Computed values

Q: What does DFT-r2SCAN give for Rb2TeO2F4 (space group I4/m, No. 87)?
A: The energy of formation is -2.27 eV/atom.

Q: What does DFT-r2SCAN give for In3BNAs3 (space group Cm)?
A: The energy of formation is -0.01 eV/atom.

Task: estimate the vdW-DF3-opt1 result for KNi2Te2 (space group I4/mmm, No. 139) (remark: without LO-TO splitting).
Answer: top optical phonon 217 cm-1

Q: What does DFT-r2SCAN give for TiRhCoCd (space group F-43m, No. 216)?
A: The bulk modulus is 184 GPa.

Experiment gives MnCo2Si (Fm-3m) an ordered moment of 3.57 μB (Heusler, for Mn).
Task: estimate the DFT (LDA) result for Heusler MnCo2Si.
Answer: density of states within about 0.2 eV of the Fermi level 0.347 states/eV per atom, mean Fermi velocity 4.602 10⁵ m/s, spin polarisation near the Fermi level 63.58 % and largest spin moment on one atom 2.751 μB

As measured, unstrained TiO2 (anatase, I41/amd) has a smallest direct gap of 3.5 eV and a hole mass of 0.8 m_e.
Task: estimate the DFT-HSE06 result for ramsdellite titanium dioxide (space group Pnma, No. 62) (+3% uniaxial strain along [010], other dimensions held).
Answer: computed smallest direct gap 4.158 eV, hole mass (harmonic mean over directions) 1.578 m_e, energy relative to the unstrained cell 11.45 meV/atom and uniaxial stress, positive in tension 10.34 GPa

Q: What does SOGGA11 give for Pt2CoPdNi4Si4 (space group Amm2, No. 38) (-1% biaxial strain in the (001) plane)?
A: The volume is 12.7 Å³/atom.

Task: estimate the DFT-HSE06 result for U2O2Te (space group I4/mmm, No. 139).
Answer: largest spin moment on one atom 2.112 μB